formula; symmetry; case; method; result
RhPd3SnTe; Pmn21; (010) surface; RPBE; hydrogen adsorption energy calculated with the RPBE functional -0.04 eV
Lu2Co2Ga; Immm; (001) surface, no spin; PBEsol; E_vac − E_F 2.75 eV
monoclinic Cu5Ge; C2/m; (001) facet; r2SCAN; surface energy 0.70 J m-2
Mn3SnC; Pm-3m; -; r2SCAN; heat of formation -0.09 eV atom⁻¹